1. ferroelectric LiTaO3 (R3c), In on Li's site: DD-RSH-CAM transition level below conduction band (+2/0) 0.62 eV
2. In-Ga-Zn oxide (amorphous, 3:2:1 metal atomic ratio), O atom (bonded to 1 In, 2 Ga and 1 Zn; 3.54 Å from the defect) at interstitial H (charge -1; as a hydroxyl; nearest metals Ga at 2.3 Å, Ga at 2.5 Å, In at 2.6 Å, In at 3.1 Å and In at 3.2 Å): HSE06 on r²SCAN geometries (remark: such values missed their lab check; a learned potential made the glass; metals trap two of the electrons, and in HSE06 such forms are almost never as stable as charge +1; includes a lasting rearrangement of the glass) quadrupole coupling C_Q of ¹⁷O 2.98 MHz